r2SCAN run on MgAl2O4 spinel (Fd-3m), Se on O's site (remark: this charge state isn't settled) finished: Q_Bader(Se), q = +3 = 0.16 e, Q_Bader(Se), q = +2 = -0.42 e